DFT results

When Ca-W co-doped m-HfO$_2$ (P21/c), 3.12 cat% Ca and 3.12 cat% W (stress-free, one quasi-random Hf30CaWO64 cell) is calculated with r2SCAN+rVV10, the density ρ is 9.998 g/cm3 and the effective polar phonon wavenumber is 341 cm-1.

We ran r²SCAN on interstitial H near the HfO$_2$/GaAs(110) interface (1.7 Å into the amorphous HfO2 from interface 2, the lower (110) face of GaAs against HfO2, bonded to 1 O at charge +1, bonded to 1 Ga + 1 Hf at charge -1) (remark: one site in one model; one charge is only metastable; the H stays a proton, with its electrons on the stack's own atoms; the same calculation in HSE06 missed its lab check) and found that its energy of the +1/0 transition level relative to the valence-band edge of GaAs is 1.27 eV.

We ran PBEsol ΔSCF on r2SCAN+rVV10 geometries on an N atom (bonded to 2 C and Zr, and to Ge of the surface; one of 2 alike) of intact adsorbed Zr(NMe2)4 on clean (100) surface of germanium with p(2×2) ordering of buckled dimers (coverage 0.78 per nm²) (remark: not checked against measurements) and found that its binding-energy shift of the N 1s photoelectron peak relative to the N site bonded to 2 C and Zr in the gas-phase TDMAZ precursor is 0.75 eV.

We ran HSE06 ΔSCF on r2SCAN+rVV10 geometries on an N atom (bonded to 3 C; one of 2 alike) of intact adsorbed 1,3-dimethylimidazol-2-ylidene on amorphous SiO$_2$ bearing 4.1 fluorine atoms per square nanometer (coverage 0.69 per nm²) (remark: not checked against measurements; one small patch, and a learned potential made the glass; the surface is metastable, as it has a lower form) and found that its N 1s core-level shift vs. N bonded to 3 C in gas-phase 1,3-dimethylimidazol-2-ylidene is 1.51 eV.

We ran r2SCAN on r2SCAN+rVV10 geometries on a C atom (bonded to 3 H and C, and to Hf of the surface) of intact adsorbed AlMe2(OiPr) on surface-fluorinated (-111)-oriented monoclinic HfO$_2$ (fluorine areal density 18.3 nm⁻²) (coverage 0.76 per nm²) (remark: the surface is metastable, as it has a lower form; a bond of the surface opens) and found that its ground-state q$_{Bader}$(C) is -0.12 e, its Bader atomic charge q(C) in the core-hole final state, hole charge counted is -1.16 e and its extra electrons in the adsorbate's Bader volumes with the core hole relative to the ground state (overestimate of charge transfer) is 0.10.

When Hf on W's site beside O on Se's site in free-standing monolayer 2H-WSe2 is calculated with r2SCAN+rVV10 (remark: such values missed their lab check), the acceptor level (0/1-) above E$_v$ is 0.56 eV, the acceptor level (0/1-) below E$_c$ is 1.14 eV, the vacuum-aligned ε(0/-1) is -4.78 eV, the double acceptor level (1-/2-) above E$_v$ is 1.56 eV, the double acceptor level (1-/2-) below E$_c$ is 0.15 eV and the vacuum-aligned ε(-1/-2) is -3.79 eV.

We ran r2SCAN+rVV10 on a single W adatom on Mo(110) with Ga in a quarter of its top layer (remark: not checked against measurements; the added element's arrangement is assumed) and found that its lowest hopping diffusion barrier is 1.522 eV and its energy barrier for the exchange mechanism with a surface atom is 1.087 eV.

When an ordered monolayer of the carboxylic acid C19H38O2 (R-COOH → RCOO* + ½ H2, R = octadecyl) on adsorbate-free W$_2$N(001) (tetragonal, β-Mo$_2$N prototype) (5.46 molecules per nm², 1 per cell) is calculated with optB88-vdW on rev-vdW-DF2 geometries (remark: this kind of calculation missed its lab check; such changes were mostly too negative; noisy by about 0.05 eV), the work function difference (coated minus uncoated) is -1.51 eV.

When Sb diffusing by the vacancy mechanism in cubic RuTi (Pm-3m, #221) (on Ru's site, paired with a vacancy of Ru) is calculated with r²SCAN (remark: not checked against measurements; a structure wasn't relaxed in its final electronic state; an upper bound; activation energies built on it missed their lab check), the 3D migration barrier is 4.39 eV and the maximum saddle-point energy of the dopant-moving jumps, with the lowest dopant–vacancy pair as zero is 1.52 eV.

When Li incorporated on the Ga sublattice paired with Zn incorporated on the Ga sublattice (Li$_{\mathrm{Ga}}$–Zn$_{\mathrm{Ga}}$) in alpha-GaN (net spin 1 μB at charge 0 and 2 μB at charge -1, in a metastable form at charge 0) is calculated with HSE06 (remark: may be a broken-symmetry spin state), the mass-weighted lattice relaxation ΔQ between the 0 and -1 charge states is 1.79 amu^½ Å and the max. atomic displacement, 0/-1 is 0.22 Å.

When a surface Al atom (bonded to 8 Al, and to O of the adsorbate; 0.2 Å above the adsorbate-free surface's top heavy atom) beside intact adsorbed HCOOH on bare Al(111) (coverage 0.91 per nm²) is calculated with r2SCAN on r2SCAN+rVV10 geometries, the ground-state q$_{Bader}$(Al) is 0.53 e and the Bader atomic charge q(Al) in the core-hole final state, hole charge counted is -0.73 e.

We ran HSE06 ΔSCF on r2SCAN geometries on an In atom (with a share of the trapped electrons; neighbours O at 2.11, 2.21, 2.30 and 2.38 Å; nearest metal Zn at 2.86 Å; 1.42 Å from the defect) at an O vacancy with one H 4.1 Å away (charge -1; as H on metal; the missing O was bonded to 1 In and 3 Zn; the metals nearest to the vacant site are In at 1.4 Å, Zn at 1.8 Å, Zn at 2.1 Å, Zn at 2.7 Å and Zn at 3.3 Å) in amorphous In-Zn oxide (In:Zn = 1:3) (remark: not checked against measurements; a learned potential made the glass; it may ionize in a larger cell; metals trap two of the electrons, and in HSE06 such forms are almost never as stable as charge +1; without the cell's charged background, about 0.2 eV higher per unit of positive charge) and found that its In 3d core-level binding energy shift relative to the In average in the defect-free film is -0.63 eV.

When the band of the free S-H stretch of weakly hydrogen-bonded SH2 bonded to Zn (one mode per cell) at the reacting site after the step S-H* + HfCl4 → S-HfCl3* + HCl on zinc-blende ZnS(110), with one H2S for each top Zn, a third of them split into SH and H (1.2 nm² cell) is calculated with r2SCAN+rVV10 (remark: the product may have lower forms; rough for a hydrogen-bonded group), the 0→1 transition wavenumber (Morse oscillator estimate) is 2548 cm-1.

When the Σ11 (113)[1-10] symmetric tilt grain boundary in fluorite NiSi2 (pulled along its normal at 0 K with the lateral lattice held, 42-site bicrystal 3.8 Å across at its narrowest with boundaries 12 Å apart, 450 eV cutoff) is calculated with RPBE (remark: not checked against measurements), the last normal stress before it first gives way is 15.7 GPa.

When Y incorporated on the Zr sublattice paired with an O vacancy (Y$_{\mathrm{Zr}}$–V$_{\mathrm{O}}$) in baddeleyite (ZrO$_2$) (in its lowest form at each charge) is calculated with r²SCAN (remark: not checked against measurements), the lowest diagonal component of the elastic dipole tensor in its principal axes, for charge state +1 and a Fermi level at the valence band edge (positive if it swells the crystal) is 3.6 eV, the middle of the three eigenvalues of the elastic dipole P, charge state q = +1, Fermi level pinned at the VBM, P > 0 for expansion is 6.7 eV and the largest eigenvalue of the defect force-dipole tensor at charge +1, with the Fermi level at the valence band edge (positive when the defect expands the lattice) is 7.3 eV.

We ran r²SCAN on a Ga atom (bonded to 4 O; to 5 O without the defect; 2.13 Å from the defect) at an O vacancy holding one H (charge +1; as H on metal; the missing O was bonded to 3 Ga; nearest metals Ga at 1.9 Å, Ga at 2.0 Å, Ga at 2.1 Å, Ga at 3.0 Å and Ga at 3.5 Å) in non-crystalline Ga-Zn oxide of metal composition Ga:Zn = 5:1 (remark: such values missed their lab check; a learned potential made the glass) and found that its ⁷¹Ga quadrupole coupling C_Q (eQV_zz/h) is -21.9 MHz and its quadrupole asymmetry parameter η is 0.69.